[PBE+D3(BJ)] BiAsSb2Se3Te3 (Pm): ΔH_mix relative to Bi₂Sb₂Se₃Te₃ (Cm) and As₂Sb₂Se₃Te₃ (Cm) = 5.867 meV per atom